Calculated properties

Q: What does r2SCAN+U shifted to the HSE06 gap give for monoclinic FeP₂O₆ (C2/c)?
A: The refractive index for 589 nm light polarised at an angle of 40° to the a-axis is 1.64, the refractive index nb at 589 nm is 1.66 and the refractive index at 589 nm at 11° to the c axis is 1.68.

Task: estimate the DFT (r2SCAN) result for La2AuSi2 (C2/m).
Answer: average Bader volume per La atom 23.8 Å^3, average Bader volume per Au atom 27.0 Å^3 and average Bader volume per Si atom 23.7 Å^3

Task: estimate the r2SCAN+U result for tetragonal lithium vanadium fluoride Li₂VF₆ (P4₂/mnm).
Answer: Vzz at the Li nucleus -0.074 ×10²¹ V/m², EFG asymmetry (Li) 0.30, Li quadrupolar coupling magnitude 0.072 MHz, highest Li NQR frequency 0.036 MHz, Vzz at the V nucleus 9.63 ×10²¹ V/m² and EFG asymmetry (V) 0.12

Task: estimate the DFT (r2SCAN) result for monoclinic Y-Sc-Pt compound YScPt₂ (P2₁/m).
Answer: Fermi-level DOS projected onto Y 4d orbitals (per eV per Y atom) 0.65, Fermi-level DOS projected onto Sc 3d orbitals (per eV per Sc atom) 0.57 and Fermi-level DOS projected onto Pt 5d orbitals (per eV per Pt atom) 0.13

Task: estimate the r2SCAN+rVV10 result for triclinic C₁₈H₂₀MnN₄O₆S₂ (P1̄).
Answer: H–O nearest-neighbor distance 0.98 angstrom, H–C nearest-neighbor distance 1.08 angstrom, N–C nearest-neighbor distance 1.19 angstrom, C–O nearest-neighbor distance 1.25 angstrom, smallest carbon–carbon separation d_min 1.37 angstrom and C–S nearest-neighbor distance 1.62 angstrom

Q: What does r2SCAN+rVV10 give for cubic Tl₂TeCl₆ (Fm3̄m)?
A: The compression modulus is 23 GPa.

Q: What does r2SCAN+U shifted to the HSE06 gap give for tetragonal MnSr₂O₃F (P4/nmm)?
A: The no(589 nm) is 1.97 and the RI at 589 nm (along c) is 1.83.

Task: estimate the DFT (r2SCAN) result for orthorhombic Nb-Mo-Rh compound Nb₃Mo₂Rh (Cmmm).
Answer: average Bader volume per Nb atom 14.5 Å^3, average Bader volume per Mo atom 17.8 Å^3 and average Bader volume per Rh atom 19.5 Å^3

Task: estimate the r2SCAN + SOC result for triclinic zinc indium chloride ZnInCl₃ (P1).
Answer: VB spin splitting 1 meV and conduction-electron spin splitting 64 meV

Q: What does DFT (r2SCAN) give for tetragonal Mg-Pd-Al compound MgPd₂Al₂ (P4/mbm)?
A: The interband part of Im ε(ω) at a photon energy of 0.5 eV is 46, the interband part of Im ε(ω) at a photon energy of 0.75 eV is 20, the interband part of Im ε(ω) at a photon energy of 1 eV is 19, the interband part of Im ε(ω) at a photon energy of 1.25 eV is 25, the interband part of Im ε(ω) at a photon energy of 1.5 eV is 28 and the interband part of Im ε(ω) at a photon energy of 2 eV is 21.

Q: What does DFT (r2SCAN) give for orthorhombic Sc-Fe-Co compound Sc₆FeCo₅ (Immm)?
A: The maximum spin moment within an atomic sphere is 2.28 μ_B.

Task: estimate the r2SCAN+rVV10 result for triclinic Ag₂AsTeS₄ (P1).
Answer: DOS-weighted average of E − EF over occupied Te 5s states -11.78 eV, number of electrons in occupied 5p states per Te atom 3.6, DOS-weighted average of E − EF over occupied Te 5p states -3.99 eV, number of electrons in occupied 3p states per S atom 4.6 and DOS-weighted average of E − EF over occupied S 3p states -3.23 eV

Task: estimate the DFT (r2SCAN) result for trigonal zirconium silver boride ZrAgB (P3̄m1).
Answer: ΔHf -0.49 eV per atom

Q: What does DFT (r2SCAN) give for monoclinic thallium bismuth fluoride TlBiF₄ (P2₁/m)?
A: The number of electrons in occupied 6p states per Bi atom is 1.0, the occupied Bi 6p band center relative to the valence band maximum is -4.31 eV, the number of electrons in occupied 2p states per F atom is 5.6 and the occupied F 2p band center relative to the valence band maximum is -2.94 eV.

Task: estimate the r2SCAN+U result for RbCaTiF6 (Imma).
Answer: hole eff. mass (a direction) 37 m_e

Task: estimate the DFT (r2SCAN) result for tetragonal Mg-Zn-Al compound MgZn₂Al (P4/mmm).
Answer: Vzz at the Mg nucleus 0.08 ×10²¹ V/m², EFG asymmetry (Mg) 0.00, Mg quadrupolar coupling magnitude 0.399 MHz, highest Mg NQR frequency 0.120 MHz, Vzz at the Zn nucleus 0.84 ×10²¹ V/m² and EFG asymmetry (Zn) 0.24

Task: estimate the DFT (r2SCAN) result for orthorhombic scandium gallium phosphide Sc₆GaP₂ (Immm).
Answer: ΔHf -0.91 eV per atom

Task: estimate the DFT (r2SCAN) result for hexagonal Sn₃PtIrRhLa₃ (P6̄) (remark: metallic, and in good metals electrons carry most of the heat).
Answer: bulk-to-shear modulus ratio 2.32, longitudinal sound velocity 4.05 km/s, transverse sound velocity 2.12 km/s, average sound velocity 2.37 km/s, Debye temperature θD 247 K and glass limit of κ_lat 0.56 W/mK

Task: estimate the r2SCAN+rVV10 result for orthorhombic rubidium gadolinium mercury selenide RbGdHgSe₃ (Cmcm).
Answer: electron effective mass for density of states calculations 0.27 m_e, NC (300 K) 3.5e+18 per cm³, ΔE to next CB (same spin) 0.57 eV, hole eff. mass 0.78 m_e, valence band DOS mass 1.1 m_e and hole effective density of states (Nv) at 300 K 2.9e+19 per cm³

Q: What does DFT (r2SCAN) give for trigonal ZnLa₆Ge₂S₁₄ (P3)?
A: The electron effective mass for density of states calculations is 1.6 m_e, the NC (300 K) is 5.2e+19 per cm³, the gap to the next-higher conduction band is 0.28 eV, the hole eff. mass is 1.5 m_e, the valence band DOS mass is 1.7 m_e and the hole effective density of states (Nv) at 300 K is 5.3e+19 per cm³.

Task: estimate the DFT (r2SCAN) result for SmMgIn (P-62m).
Answer: real part of the dielectric function at 633 nm -1.3 and imaginary dielectric function ε2(633 nm) 24

Task: estimate the DFT (r2SCAN) result for tetragonal Zr-Co-Au compound Zr₄CoAu (P4/mcc).
Answer: average Bader volume per Zr atom 18.6 Å^3, average Bader volume per Co atom 19.7 Å^3 and average Bader volume per Au atom 24.7 Å^3

Q: What does r2SCAN+rVV10 give for UBr4F (I4/m)?
A: The average partial charge on uranium by Bader partitioning is 2.45 e, the average partial charge on bromine by Bader partitioning is -0.43 e and the average partial charge on fluorine by Bader partitioning is -0.72 e.

Task: estimate the r2SCAN shifted to the HSE06 gap result for triclinic lithium niobium sulfide Li₂NbS₃ (P1̄).
Answer: computed onset energy in excess of the band gap Eg 0.16 eV, photon energy at which the direct absorption coefficient reaches 10 μm⁻¹ 1.74 eV, direct absorption coefficient at 589 nm 2.0 per μm and η_max of an ideal 0.5 μm thick solar cell (direct transitions only) 26.6 %